Calculations on the aqueous oxidation of the Si-Si bond of SiH2(OH)-Si(OH)3 (a cluster model of silicon) by HO2⁻ (3 further explicit waters, etchant at 1 mol/L, an alternative to the lowest path found, multistep oxidation) with ωB97M-V/SMD//B3LYP-D4 (remark: this method missed its lab check) yield a Gibbs energy barrier at 25 °C (largest rise from the reactants or any minimum reached first) of 41.7 kJ/mol.

With ωB97X-D3(BJ), we obtain for gaseous TaCl4(NHMe)⁺ (doublet, cation of: tetrachloro(methylamido)tantalum) a Ta-Cl distance (center to ligand) of 2.241 Å, a Ta-N distance of 2.272 Å, a smallest Cl-Ta-Cl angle of 97 degrees, a largest Cl-Ta-Cl angle of 119 degrees, a smallest Cl-Ta-N angle of 82 degrees and a largest Cl-Ta-N angle of 180 degrees.

Calculations on the product complex of the gas-phase silylation Rh(CH2CHCH2)3 + Si2H6 → Rh(CH2CHCH2)2(SiH3) + SiH3CH2CHCH2 (singlet) with ωB97M-V//ωB97X-D3(BJ) (remark: not checked against measurements) yield an enthalpy at 298 K relative to the separated reactants of -79.9 kJ/mol.

With r²SCAN ΔSCF, we obtain for an In atom (neighbours O at 2.09, 2.11, 2.18, 2.26 and 2.47 Å; H at 1.83 Å; nearest metal In at 3.09 Å; 1.83 Å from the defect) at an O vacancy holding two H (charge 0; as two H on metals; the missing O was bonded to 4 In; nearest metals In at 1.8 Å, In at 2.4 Å, In at 2.5 Å, In at 3.1 Å and In at 3.7 Å) in amorphous form of In2O3 (remark: not checked against measurements; a learned potential made the glass) a core-level In 3d binding-energy shift (relative to its element's mean in the defect-free film) of -0.07 eV.

With PBEsol ΔSCF on r²SCAN+rVV10 geometries, we obtain for a Zr atom (bonded to 4 N, and to 3 Co of the surface) of intact adsorbed Zr(NMe2)4 on bare CoSi2(111) slab whose topmost trilayer is Si–Co–Si (coverage 0.91 × 10¹⁴ cm⁻²) (remark: its lab check passed, but had no case like this; its calibration, in a metal, may not carry over; less sure for a transition metal in a compound) a core-level Zr 3d5/2 binding energy (from the Fermi level, calibrated to one measured line) of 180.30 eV.

With B2GP-PLYP-D3(BJ)//ωB97X-D3(BJ), we obtain for dissociative ionization of gas-phase IrF3(OH) by electron impact to give IrF2(OH)⁺ + F + 2e⁻ (remark: not checked against measurements) a thermochemical threshold energy at 0 K of 13.40 eV.

Calculations on removal of one neutral bromine atom from gaseous SiH2ClBr⁻ to leave SiH2Cl⁻ with ωB97M-V//ωB97X-D3(BJ) (remark: not checked against measurements) yield a dissociation energy at 0 K of 2.51 eV.

Calculations on gaseous Rh(acac)(C2H4)2⁺ (doublet, cation of: (acetylacetonato)bis(ethylene)rhodium) with ωB97X-D3(BJ) yield a Rh-O distance (center to ligand) of 1.980 Å, a Rh-C distance (center to ligand) of 2.228 Å, a C2H4-Rh-C2H4 angle of 98 degrees, a smallest C2H4-Rh-O angle of 85 degrees, a largest C2H4-Rh-O angle of 178 degrees and a O-Rh-O angle of 93 degrees.

Calculations on an O atom (bonded to 2 Al at 1.72 to 1.81 Å with an angle of 137°; 2.7 Å into the amorphous Al2O3 from the interface) in a stack of Al2O3 on InP(001) with In termination with PBEsol ΔSCF on HSE06 geometries (remark: atoms' shifts narrowly missed their lab check; one small model of the interface) yield a core-level O 1s binding-energy shift (relative to the mean line inside the amorphous Al2O3) of -1.39 eV, an initial-state part of the O 1s shift (relative to the mean line inside the amorphous Al2O3) of -0.98 eV and a final-state (screening) part of the O 1s shift (relative to the mean line inside the amorphous Al2O3) of -0.41 eV.

With rev-vdW-DF2, we obtain for the band of the N-H stretch of hydrogen-bonded NH2 bonded to two Si (the lower in wavenumber of 2 such; one mode per cell) at the reacting site before the step N-MoF5* + NH3 → N-MoF4(NH2)* + HF (earlier: MoF6 binds at N-H and loses F as HF; one surface proton had also moved) on β-Si3N4(0001) with 6.0 NH2 and 6.0 NH per nm² (1.5 nm² cell) (remark: not checked against measurements) an infrared intensity (per cell, field normal to the surface) of 4.1 km/mol.

With r²SCAN+rVV10, we obtain for the reaction Si-C + HF → Si-F + H-C of one molecule with one Si-C bond in Si40O40N18C10H14 model of amorphous SiOCN with 11 at.% hydrogen (at one 1.84 Å bond picked for a low transition state, with the attacked Si bonded to 2 O, 1 N and 1 C, and the leaving C to 4 Si at angles of 96°, 103° and 119° to the bond, at the transition state) (remark: the glass is a bond-switching model; other bonds change too; the highest of 2 saddles; the H passes by way of another atom; a higher saddle may lie on the way) an imaginary wavenumber with the rest of the glass held still of 125 cm-1, a distance from the attacked Si to the leaving C of 2.89 Å, a distance from the attacked Si to the molecule's F of 1.58 Å, a distance from the molecule's F to the transferred H of 3.29 Å and a distance from the leaving C to the transferred H of 2.03 Å.

Calculations on Li on Rh's site at the coherent twin boundary on (111) in Rh (Fm-3m) with r2SCAN yield a Bader charge of Li (on the site nearest the fault plane) of 0.85 e, a distance from Li to its nearest atom (on the site nearest the fault plane) of 2.675 Å, a Bader charge of Li (far from the fault) of 0.85 e, a distance from Li to its nearest atom (far from the fault) of 2.669 Å and a relaxation volume (far from the fault) of -1.9 Å³.

Calculations on the aqueous cleavage of the Ge-Ge bond of Ge(GeH3)2F-GeH3 (a cluster model of germanium) by F⁻ (3 further explicit waters, etchant at 1 mol/L, associative path) with PBE0-D3(BJ)/SMD//B3LYP-D4 (remark: this method missed its lab check; the vibrations don't confirm a saddle) yield a Gibbs energy of the second transition state relative to the separated reactants (Ge-O forms and Ge-Ge breaks, 25 °C) of 129.0 kJ/mol.

Calculations on the sixth transition state in the aqueous cleavage of the Si-O bond of Si(NH2)3-OSiH3 (a cluster model of silicon oxynitride) by HF with H3O⁺ (3 further explicit waters, etchant at 1 mol/L, its parts already together, associative path; at this point: Si-O breaks) with B3LYP-D4/C-PCM yield a Si-O distance (bond to the leaving group) of 2.815 Å and a magnitude of the imaginary frequency of 62 cm-1.

With r2SCAN, we obtain for an O atom (bonded to 1 In, 1 Ga and 1 Zn at 1.87 to 2.19 Å) in non-crystalline In–Ga–Zn oxide with [In]:[Ga]:[Zn] = 2:2:1 (quenched, defect-free, sample ID 4) (remark: such values missed their lab check; a learned potential made the glass) a quadrupole coupling C_Q of ¹⁷O of 4.29 MHz and a field-gradient asymmetry η of 0.79.

Calculations on the reaction H* + H* → H2(g) (recombinative desorption) at neighbouring atoms of two dimers in one row (Si-H and Si-H) on otherwise clean Si(001)-2×1, with one Ga atom in the nearest like top site that isn't bonded to the site (2.36 nm² cell) with r²SCAN+rVV10 (remark: this method missed its lab check on barriers; a bare dimer is flat rather than buckled in some state) yield an activation barrier of 2.24 eV and a reverse barrier (from the adsorbed products) of 0.11 eV.

Calculations on the gas-phase reaction ZrCl3(hfac) → ZrCl3 + hfac (hfac: hexafluoroacetylacetonato) with ωB97M-V//PBE0-D3(BJ) (remark: not checked against measurements) yield a bond dissociation enthalpy at 298 K of 489.0 kJ/mol, a Gibbs energy of reaction at 298 K and 1 bar of 427 kJ/mol, a Gibbs energy of reaction at 500 K and 1 bar of 383 kJ/mol and a Gibbs energy of reaction at 700 K and 1 bar of 340 kJ/mol.

With r²SCAN + a Boltzmann size-effect model, we obtain for Ca2MgPd2 (Immm, No. 71) ((011) single crystal, in-plane transport perpendicular to [100], fully diffuse surface scattering (p = 0)) (remark: not checked against measurements; its bulk resistivity comes from a calculation that missed its lab check) a square-wire resistivity at 295 K (5 nm wide) of 39.4 μΩ cm, a square-wire resistivity at 295 K (10 nm wide) of 23.8 μΩ cm and a square-wire resistivity at 295 K (20 nm wide) of 15.9 μΩ cm.

Calculations on S at the Σ5 (310)[001] symmetric tilt grain boundary in fcc Ir (1.07 solute atoms per nm²) with r2SCAN (remark: this method missed its lab check) yield a segregation energy from its most stable site in bulk Ir (negative if bound) (most stable site) of -2.06 eV.

Calculations on the reaction AlCpI* → Al(Cp)* + I* on Al-terminated Al3Ta(110) with RPBE//rev-vdW-DF2 yield an activation barrier from the adsorbed reactant of 0.18 eV.

Calculations on the point defect Zn_Be in wurtzite beryllium oxide (charge state -2, free-carrier scattering neglected, defect concentration 1 × 10²⁰ cm⁻³, directionally averaged) with r²SCAN + T-matrix and Boltzmann transport (remark: this method missed its lab check on dopants that give free carriers) yield a lattice thermal conductivity at 300 K (with only the defect's mass change) of 192 W/(m K).

With LAK on r²SCAN geometries, we obtain for an In atom (neighbours O at 2.03, 2.08, 2.11 and 2.21 Å; nearest metal Ga at 2.95 Å; 2.33 Å from the defect) at an O vacancy (charge +1; the missing O was bonded to 1 In and 2 Ga; nearest metals Ga at 2.2 Å, In at 2.3 Å, Ga at 2.9 Å, In at 2.9 Å and Zn at 3.6 Å) in amorphous form of InGaZnO4 (remark: not checked against measurements; a learned potential made the glass; the isotropic part lacks core polarization; this form is never the stable one in HSE06) an isotropic ¹¹⁵In hyperfine coupling of 1706 MHz, a principal ¹¹⁵In hyperfine value (smallest in size) of 1635 MHz, a principal ¹¹⁵In hyperfine value (middle in size) of 1646 MHz and a principal ¹¹⁵In hyperfine value (largest in size) of 1838 MHz.

Calculations on copper diffusion by exchange with a vacancy in diniobium nitride (P-31m, No. 162) (occupying the Nb lattice site, associated with a missing Nb atom) with PBEsol on r²SCAN geometries (remark: not checked against measurements; activation energies built on it missed their lab check) yield a migration barrier (within the (001) plane) of 2.90 eV, a upper bound on the migration barrier (in all three dimensions) of 3.09 eV and a top of the highest hop in which the guest moves (above the lowest guest-vacancy pair) of 2.90 eV.

Calculations on Si–O bond cleavage in Si(OH)3-OB(OH)2 (a borosilicate glass cluster model) by HF2⁻ in aqueous solution (explicit solvation by 3 further H2O, 1 mol dm⁻³ etchant, by an associative mechanism) with ωB97M-V/C-PCM//B3LYP-D4 (remark: this method missed its lab check) yield a Gibbs energy barrier at 25 °C (largest rise from the reactants or any minimum reached first) of 34.6 kJ/mol and a log10 of the Eyring rate per bond in s⁻¹ (25 °C, 1 mol/L of etchant) of 6.7.

Calculations on the point defect As_B in c-boron phosphide (neutral charge state) with PBEsol (remark: rough, as its electronic state depends on the k-points) yield an on-site force constant of As (softest direction) of 17.6 eV/Å², an on-site force constant of As (intermediate direction) of 17.6 eV/Å² and an on-site force constant of As (stiffest direction) of 18.3 eV/Å².

With HSE06, we obtain for the point defect Co_Si in beta-silicon carbide (energetically preferred configuration in each charge state) (remark: the spin is unsure; not checked against measurements) a lowest principal value of the elastic dipole (positive if it expands the crystal) (charge -1, Fermi level at the valence band top) of 4.8 eV, a middle principal value of the elastic dipole (positive if it expands the crystal) (charge -1, Fermi level at the valence band top) of 4.8 eV and a highest principal value of the elastic dipole (positive if it expands the crystal) (charge -1, Fermi level at the valence band top) of 6.9 eV.

Calculations on a surface Mo atom (bonded to 10 Mo, and to F and C of the adsorbate; level with the adsorbate-free surface's top heavy atom) beside intact adsorbed hexafluorobutadiene on pristine Mo(110) (coverage 0.89 × 10¹⁴ cm⁻²) with r²SCAN on r²SCAN+rVV10 geometries (remark: at best metastable, as a reacted form is lower) yield a Bader charge of Mo (ground state) of 0.20 e and a Bader charge of Mo (with the core hole, counting its charge) of -0.23 e.

With r2SCAN, we obtain for interstitial H near the interface of orthorhombic Hf0.5Zr0.5O2(100) on amorphous SiO2 (0.9 Å into the amorphous SiO2 from interface 1, bonded to 1 O at charge +1, bonded to 1 Si at charge -1, Fermi level at the VBM of orthorhombic Hf0.5Zr0.5O2, against H2 molecules) (remark: one site in one model; the H stays a proton, with its electrons on the stack's own atoms; not checked against measurements) a formation energy (charge 0) of 1.80 eV.

Calculations on a free-standing (011) film of 8 cation layers cut from polar orthorhombic (Pca21) HfO2 (polar axis c, with 1 × (O replaced by N on the positive face and O replaced by F on the negative face) per 37 Å² cell) with HSE06 on r²SCAN+rVV10 geometries (remark: not checked against measurements) yield a surface energy (mean of both faces, relative to the crystal and free HF and NH3 and H2O at 0 K) of 1.7 J/m2, an energy relative to the bulk monoclinic (P21/c) phase and free HF and NH3 and H2O at 0 K of 565.2 meV per cation, an energy of the crystal that it was cut from relative to the bulk monoclinic (P21/c) phase of 72.4 meV per cation and a vacuum level at the polarization's positive face minus that at its negative face of -0.15 eV.

With r²SCAN on HSE06 geometries, we obtain for an O_N-V_N pair in sinoite (disilicon dinitride oxide) (charge +1, spin 1/2, about C1 symmetry, nucleus: Si with 1 O at 1.61 Å and 2 N at 1.70 to 1.72 Å, with the most spin) (remark: this charge is never the stable one) a net spin on the atom (in its Voronoi cell) of 0.281 electrons.

Calculations on the reaction La-O + H2O → La-OH + H-O of one molecule with one La-O bond in amorphous LaAlO3 network (attack at La in 8-fold O coordination, breaking a typical 2.5 Å bond to O, which has 1 Al and 3 La nearest neighbors and bond angles of 92°, 98° and 104° with that bond) with PBE0-D3(BJ) on r²SCAN+rVV10 geometries (remark: not checked against measurements; a learned potential made the glass; other bonds change too; the search is unsure in glasses with a metal) yield an energy of the molecule beside the bond before it reacts (relative to the free gas and the empty glass) of -0.56 eV.

Calculations on AlMe3 adsorbed on fluorinated anatase TiO2(101), with 5.2 terminal F and 5.2 bridging F per nm² (molecularly adsorbed at 0.86 per nm²) with r²SCAN+rVV10 (remark: the gap nearly closes, so it's sensitive to the cell and method; at best metastable, as a reacted form is lower in r2SCAN+rVV10) yield a net Bader charge on the adsorbate of 0.96 e, a vacuum level shift on adsorption of -1.54 eV and a magnitude of the adsorbate's Hirshfeld spin moment of 0.99 μB.